Computed values

compound, space group, case, theory, remark, result
MnP2O8, C2/c, 300 K, r²SCAN+U, -, "median phonon group velocity (heat-carrying modes, κ_max direction) 3.1 km s⁻¹; κ-weighted median phonon lifetime for transport along the most conductive direction 8.9 ps"
In2Te2S, C2/m, electrons, HSE06 with spin–orbit coupling, -, Seebeck coefficient α for a doping density of 1e+18/cm³ at 600 K -560 μV K⁻¹; Seebeck coefficient α for a doping density of 1e+19/cm³ at 600 K -364 μV K⁻¹; Seebeck coefficient α for a doping density of 1e+20/cm³ at 600 K -189 μV K⁻¹; Seebeck coefficient α for a doping density of 1e+21/cm³ at 600 K -74 μV K⁻¹
P3N3Cl3F3, Cmc21, -, r²SCAN+rVV10, -, specific heat capacity at constant volume cV (T = 298 K) 0.686 J/g·K
BaAgScTe3, P21/m, 300 K, r²SCAN+rVV10, -, phonon thermal conductivity 1.3 W/m-K; lattice thermal conductivity without isotope scattering 1.3 W/m-K; lattice thermal conductivity κL for 100 nm grains 0.99 W/m-K; lattice contribution to the thermal diffusivity 1.0 mm²/s; isochoric volumetric heat capacity 1.30 MJ/(m³ K); Cv-weighted anharmonic phonon linewidth as % of frequency 3.7
SrPd(SeO3)2, C2/c, 600 K, r2SCAN, -, "median vg (heat carriers, lowest-κ direction) 1.2 km s⁻¹; median lifetime of the phonons responsible for heat conduction along the hardest heat-flow direction 3.6 ps"
LaOs2Si2, I4/mmm, -, PBEsol with spin–orbit coupling, -, a-axis plasma energy 3.3 eV; Drude plasma energy ħω_p in the c direction 5.2 eV
B20 RuGe, P213, holes, HSE06 with spin–orbit coupling, -, Seebeck coefficient α for a doping density of 1e+18/cm³ at 600 K 95 μV K⁻¹; Seebeck coefficient α for a doping density of 1e+19/cm³ at 600 K 342 μV K⁻¹; Seebeck coefficient α for a doping density of 1e+20/cm³ at 600 K 336 μV K⁻¹; Seebeck coefficient α for a doping density of 1e+21/cm³ at 600 K 152 μV K⁻¹
KEuIrH6, F-43m, -, r2SCAN, -, phonon free energy at 50 K 146 meV atom⁻¹; phonon free energy at 100 K 143 meV atom⁻¹; phonon free energy at 200 K 134 meV atom⁻¹; phonon free energy at 298 K 119 meV atom⁻¹; phonon free energy at 600 K 51 meV atom⁻¹; phonon free energy at 1000 K -83 meV atom⁻¹
Ag3FeV2O8, C2/c, -, r²SCAN+U, -, specific heat capacity at constant volume cV (T = 298 K) 0.453 J/g·K
GaPSe2S2, P1, -, r²SCAN+rVV10, without LO-TO splitting, highest-frequency Γ mode without LO–TO splitting 522 cm^-1
Li5Pt2H9, I4/mcm, -, r2SCAN, -, highest polar LO phonon frequency 2113 cm^-1
LaInPO, R-3m, 300 K, r2SCAN, -, median mean free path of heat-carrying phonons 99 nm; median phonon group velocity (heat-carrying modes) 2.5 km s⁻¹; median phonon lifetime (heat-carrying modes) 37 ps